DFT results

Q: What does r2SCAN give for MgAgZn2Se4 (space group Fmm2, orthorhombic)?
A: The average DOS within approximately ±0.4 eV of the Fermi level is 0.504 states/eV per atom.

Q: What does HSE06 give for Ni2Fe2Co2Pd (space group Cm) (R3m order with 25% unlike pairs) (remark: doubtful: the cells may be in different spin or electronic states, so their differences needn't come from the stated change)?
A: The average DOS within approximately ±0.4 eV of the Fermi level is 0.382 states/eV per atom, the spin polarization near the Fermi level is -43.27 % and the largest on-site spin moment is 3.227 Bohr magnetons.

Q: What does TM give for Ti4CoNiAl5 (space group Pm, monoclinic)?
A: The average DOS within approximately ±0.4 eV of the Fermi level is 0.602 states/eV per atom.

Q: What does GAM give for Ti2W2CoPt3Si8 (space group C2/m, monoclinic) (at 8 GPa)?
A: The average DOS within approximately ±0.4 eV of the Fermi level is 0.440 states/eV per atom.

Task: estimate the r2SCAN result for Rh4CuZnGa2 (space group P4/mmm, tetragonal) (P4/mmm order with 33% unlike pairs).
Answer: average DOS within approximately ±0.4 eV of the Fermi level 0.603 states/eV per atom and energy measured from that of the P4/mmm ordering with an unlike-pair fraction of 100% 25.93 meV/atom

Task: estimate the PBEsol result for Sc5SiSe4S (space group C2/m, monoclinic) (-2% biaxial strain in the (001) plane).
Answer: average DOS within approximately ±0.4 eV of the Fermi level 0.225 states/eV per atom, energy relative to the unstrained structure 9.600 meV/atom and average in-plane stress (tensile positive) -3.758 GPa

Task: estimate the PBEsol result for Al5Zn (space group Pmma, orthorhombic).
Answer: average DOS within approximately ±0.4 eV of the Fermi level 0.380 states/eV per atom

Task: estimate the mBEEF result for CrBi3Se6S2 (space group C2/m, monoclinic).
Answer: average DOS within approximately ±0.4 eV of the Fermi level 0.503 states/eV per atom, spin polarization near the Fermi level 14.97 % and largest on-site spin moment 2.930 Bohr magnetons

Q: What does r2SCAN give for InCuO (space group P2_1/m, monoclinic) (at 1.5 GPa)?
A: The average DOS within approximately ±0.4 eV of the Fermi level is 0.134 states/eV per atom.

Task: estimate the HSE06 result for Nb2W4C3N3 (space group P3m1, trigonal).
Answer: average DOS within approximately ±0.4 eV of the Fermi level 0.169 states/eV per atom, Voigt–Reuss–Hill shear modulus 254.2 GPa, Hill Young's modulus E_H 625.1 GPa, elastic constant C11 707.1 GPa, elastic constant C12 229.1 GPa and elastic constant C13 178.3 GPa

Task: estimate the PBEsol+SOC result for Ca3CoNb2O9 (space group P-3m1, trigonal).
Answer: average DOS within approximately ±0.4 eV of the Fermi level 0.235 states/eV per atom, largest on-site spin moment 2.574 Bohr magnetons and largest magnitude of the atomic orbital moment μ_L 0.169 Bohr magnetons

Task: estimate the HISS result for YGe3 (space group I4/mmm) (on the lattice of YSi3) (remark: doubtful).
Answer: average DOS within approximately ±0.4 eV of the Fermi level 0.304 states/eV per atom

Task: estimate the PBEsol result for CdCo7O8 (space group P3m1) (remark: not the ground state).
Answer: average DOS within approximately ±0.4 eV of the Fermi level 1.116 states/eV per atom, spin polarization near the Fermi level -50.00 % and largest on-site spin moment 2.410 Bohr magnetons

Q: What does r2SCAN give for Y6Ag4AlGa (space group C2/m) (+2.4% biaxial strain in the (010) plane)?
A: The average DOS within approximately ±0.4 eV of the Fermi level is 0.735 states/eV per atom, the energy relative to the unstrained structure is 9.120 meV/atom and the average in-plane stress (tensile positive) is 2.442 GPa.

Q: What does HSE06 give for Fe2CoMn3 (space group P2/m, monoclinic) (at 4 GPa)?
A: The average DOS within approximately ±0.4 eV of the Fermi level is 0.441 states/eV per atom and the largest on-site spin moment is 3.432 Bohr magnetons.

Task: estimate the PBEsol result for MnCo4Te6 (space group R-3, rhombohedral) (-3% biaxial strain in the (0001) plane) (remark: not the ground state).
Answer: average DOS within approximately ±0.4 eV of the Fermi level 0.805 states/eV per atom, spin polarization near the Fermi level -10.55 %, largest on-site spin moment 2.761 Bohr magnetons and average in-plane stress (tensile positive) -4.404 GPa

Q: What does TM give for FeCSi (space group C2/m, monoclinic) (spins ferromagnetic)?
A: The average DOS within approximately ±0.4 eV of the Fermi level is 0.371 states/eV per atom, the spin polarization near the Fermi level is -0.13 % and the largest on-site spin moment is 0.597 Bohr magnetons.

Task: estimate the mBEEF result for TiRuSi (space group Pnma, orthorhombic) (-1% uniaxial strain along [010]) (remark: doubtful: the average over energy may be far from the value at the Fermi level itself, and can even change the other way).
Answer: average DOS within approximately ±0.4 eV of the Fermi level 0.454 states/eV per atom

Q: What does r2SCAN give for cubic SrMn7O12 (-3% biaxial strain in the (001) plane) (remark: doubtful: two programs disagree under PBEsol)?
A: The average DOS within approximately ±0.4 eV of the Fermi level is 0.149 states/eV per atom.

Task: estimate the rVV10 result for TaWS3Se (space group P3m1).
Answer: average DOS within approximately ±0.4 eV of the Fermi level 0.365 states/eV per atom, Voigt–Reuss–Hill shear modulus 30.40 GPa, Hill Young's modulus E_H 77.22 GPa, elastic constant C11 191.7 GPa, elastic constant C12 55.67 GPa and elastic constant C13 11.16 GPa

Task: estimate the LDA result for CH4P2Te (space group P2_12_12, orthorhombic) (at 0.5 GPa).
Answer: average DOS within approximately ±0.4 eV of the Fermi level 0.129 states/eV per atom

Q: What does r2SCAN give for LaY3Ag4O4 (space group I4mm, tetragonal) (+2% biaxial strain in the (100) plane)?
A: The average DOS within approximately ±0.4 eV of the Fermi level is 0.217 states/eV per atom, the energy relative to the unstrained structure is 6.935 meV/atom and the average in-plane stress (tensile positive) is 2.964 GPa.

Task: estimate the PBEsol result for ZrMn2Al5 (space group I4/mmm).
Answer: average DOS within approximately ±0.4 eV of the Fermi level 0.426 states/eV per atom and largest on-site spin moment 2.180 Bohr magnetons

Q: What does rev-vdW-DF2 give for ScAl4B3N8 (space group P3m1, trigonal)?
A: The average DOS within approximately ±0.4 eV of the Fermi level is 0.268 states/eV per atom.